First-principles data

Q: What does r2SCAN+rVV10 give for Rb2NaTaS4 in P-1?
A: The average Bader charge of Rb is 0.84 e, the average Bader charge of Na is 0.86 e, the average Bader charge of Ta is 2.07 e and the average Bader charge of S is -1.15 e.